Calculated properties

DD-PBE0 on HSE06 geometries predicts that substitutional Ti on the Ga site in zincblende gallium monoarsenide (charge -1, spin 1, about Td symmetry, nucleus: Ti with 4 As at 2.54 Å, part of the defect and with the most spin) has a Voronoi spin population of the atom of 1.617 electrons. r2SCAN on HSE06 geometries gives substitutional In on the Hf site complexed with substitutional Sn on the Hf site in monoclinic hafnium(IV) oxide [No. 14] (charge 0, spin 1/2, about C1 symmetry, nucleus: O with 2 Hf at 2.01 to 2.04 Å and 1 In at 2.20 Å, 2.8 Å from the atom with the most spin) (remark: a lower, rearranged state exists; in a test radical the isotropic part was over 25% off the all-electron value) a ¹⁷O isotropic hyperfine coupling constant of -5.83 MHz and an anisotropic ¹⁷O hyperfine coupling constant b (A∥ = a + 2b) of -7.84 MHz. HSE06 ΔSCF on r2SCAN geometries gives an O atom (neighbours Ga at 1.84 Å (which has 5 O), Ga at 1.96 Å (5 O), Ga at 1.98 Å (5 O), Ga at 2.21 Å (5 O)) in amorphous In-Ga oxide (In:Ga = 1:5) (defect-free, quenched sample 8) (remark: not checked against measurements; a learned potential made the glass) a XPS chemical shift ΔEb of the O 1s level relative to its mean in the defect-free film of -0.05 eV. r2SCAN meta-GGA gives Pt diffusion along the coincidence interface of Ir(111) with Ti-terminated TiN(111) (matched at 16:13 surface cells, rotated by 13.9°, TiN strained by 0.8% and 0.8%) (remark: this method missed its lab check; an idealized interface; metastable, as the host can rebuild around the defect) a Pt_Ir–V_Ir pair migration barrier along [-101] of 2.33 eV and a Pt_Ir–V_Ir pair migration barrier along [1-21] of 2.33 eV. G0W0@ωB97X-D3(BJ)//ωB97X-D3(BJ) gives gaseous FeCl3 (name: iron trichloride) (remark: not checked against measurements) a negative of the energy of occupied level 13 relative to vacuum, counted from the highest, degenerate levels grouped of 16.9 eV, a negative of the energy of occupied level 14 relative to vacuum, counted from the highest, degenerate levels grouped of 25.2 eV and a negative of the energy of occupied level 15 relative to vacuum, counted from the highest, degenerate levels grouped of 25.7 eV. RPBE//rev-vdW-DF2 predicts that the splitting of surface-bound SiH3N(CH3)2 into surface-bound SiH2N(CH3)2 and one hydrogen adatom on the molybdenum/silicon-terminated (110) face of tetragonal MoSi2 (remark: not checked against measurements) has a ΔE_rxn (species adsorbed separately) of -0.03 eV. RPBE//rev-vdW-DF2 gives the dissociation of adsorbed SiH3CH3 into adsorbed CH3 and SiH3 on Si-terminated NbSi2(10-12) with 5.2 preadsorbed I atoms per nm² (slab cell with a surface area of 1.53 nm²) (remark: the surface itself rearranges; the layer rearranges into a higher form than its reference, and a lower one may exist; a lower path, on which other bonds change too, may exist; the clean surface was searched harder than the layer; it binds differently on the clean surface) an ETS(covered) − ETS(clean), both relative to the gas phase of 1.32 eV. r2SCAN meta-GGA predicts that an O atom (bonded to 1 In and 3 Zn; 3.96 Å from the defect) at interstitial H (charge +1; as a hydroxyl; nearest metals Zn at 2.4 Å, Zn at 2.4 Å, Zn at 2.5 Å, Zn at 2.6 Å and In at 2.6 Å) in non-crystalline In-Zn oxide of metal composition In:Zn = 1:2 (remark: such values missed their lab check; a learned potential made the glass) has an oxygen-17 quadrupolar coupling C_Q of -1.82 MHz and a quadrupolar asymmetry parameter ηQ of 0.82.